Crystal, Space group, System, Theory, Remark, Result
WTiO₄, I4̄m2, -, PBEsol, -, arithmetic mean of the Voigt and Reuss shear moduli 108.8 GPa; Young's modulus (Voigt–Reuss–Hill average) 275.4 GPa; elastic constant C11 635.8 GPa; elastic constant C12 129.2 GPa; elastic constant C13 46.16 GPa; elastic constant C33 251.1 GPa
MgInSiN3, Cc, "Al substituting for Si, 1 in 8", r2SCAN, -, lattice parameter along the a axis 9.926 Å; b lattice parameter 5.730 Å; length of lattice vector c 5.132 Å; mean distance between the dopant and its 4 nearest neighbours 1.864 Å; ΔV/V (per-atom volumes) 0.873 %
AgVF₆, R3̄, "Hg substitutional on Ag (Hg_Ag), 1 out of 4", LDA, -, net magnetic moment of the simulation cell (spin only) 1 μ_B; maximum atom-resolved spin moment 0.303 μ_B
L12 TaCo₃, -, "Cr substitutional on Co (Cr_Co), 1 out of 24", PBEsol, -, density of states N(E) averaged over approximately EF ± 0.4 eV 1.052 states/eV per atom; spin polarization around the Fermi energy 2.67 %; maximum atom-resolved spin moment 1.585 μ_B
RbCsAu₄As₂, F222, -, r2SCAN+rVV10, -, median optical transition energy E_med 2.249 eV
KLi₂Sb, Pmmn, -, TASK, -, effective mass of electrons 0.66 m0
Ti6Pb2O, P-3m1, "Bi substituting for Pb, 1 in 6", r2SCAN, -, lattice parameter along the a axis 5.981 Å; length of lattice vector c 4.808 Å; mean distance between the dopant and its 12 nearest neighbours 2.998 Å; ΔV/V (per-atom volumes) 0.118 %
HfTi₂TaS₂Te₅Se, Pm, -, TPSS, doubtful: it includes the strain energy of another functional's geometry, formation energy referenced to the Pm phases of Hf₃TaS₂Te₅Se and Ti₃TaS₂Te₅Se -13.56 meV atom⁻¹
MnCo4Ga3, R-3m, -, PBEsol+DMFT, -, largest long-lived d-shell local moment in the paramagnetic state 3.341 μ_B; largest instantaneous d-shell magnetic moment 3.539 μ_B
ScTiCo₂, P4/mmm, "(110) slab, film 8.4 angstroms in thickness", rMS-RPBEl, doubtful, density of states N(E) averaged over approximately EF ± 0.2 eV 0.702 states/eV per atom; spin polarization around the Fermi energy -17.84 %; maximum atom-resolved spin moment 1.116 μ_B
TiVCoAl, F-43m, "(110) surface, 6.3 Å film", r2SCAN, doubtful, surface energy γ 2.39 J m-2
LaAg₂Zn, R3̄m, "(101̄0) slab, film 7.9 angstroms in thickness", r2SCAN, -, ⟨dNN⟩ 2.804 Å; film thickness measured between the outermost atomic centers 6.338 Å; separation of the closest pair of atoms 2.618 Å
W2S2SeTe, P3m1, "neutral S vacancy (site 1 of 4), 36-atom cell, from the pure elements", LDA, doubtful: it includes the strain energy of another functional's geometry, formation energy 4.15 eV
Ca₄Bi₄O₈I₃Br, Cm, -, PBEsol, -, formation energy -1.98 eV atom⁻¹
Sc₂FeIn, P4/mmm, "(110) slab, film 4.5 angstroms in thickness", r2SCAN, -, WF 3.36 eV
KNaCu₂Te₂, P3̄m1, "Sb substitutional on Te (Sb_Te), 1 out of 8", PBEsol+D3(BJ), -, computed energy separation between the highest filled and lowest empty states 0.000 eV
germanium disulfide (GeS₂), I4̄2d, "Re substitutional on Ge (Re_Ge), 1 out of 10", PBEsol, -, net magnetic moment of the simulation cell (spin only) 1 μ_B; maximum atom-resolved spin moment 0.496 μ_B
Ag₂Cu₃Al₂, C2/m, "(001) slab, film 20.8 angstroms in thickness", r2SCAN, -, surface energy γ 1.10 J m-2
Zn2SeTe, R3m, "neutral Zn-on-Te antisite, 28-atom cell, from the pure elements", LDA, doubtful: it includes the strain energy of another functional's geometry, formation energy 3.69 eV
YFe₂GeP, I4mm, "(100) slab, film 5.8 angstroms in thickness", LDA, doubtful, WF 4.41 eV
Mg2Ru2P, P4/mbm, "(100) surface, 9.0 Å film", HSEsol, "doubtful: the k-mesh, or the interpolation on it, may be too coarse", WF 3.38 eV
Ba₂HfSe₄, P2₁/m, -, BEEF-vdW, -, computed band gap 2.28 eV
Zr₃FeAl₃Si₂, P6̄2m, "(101̄0) slab, film 11.4 angstroms in thickness", HSE06, -, WF 3.56 eV
TiMoPd₆, Pmm2, -, PBEsol, -, density of states N(E) averaged over approximately EF ± 0.4 eV 0.670 states/eV per atom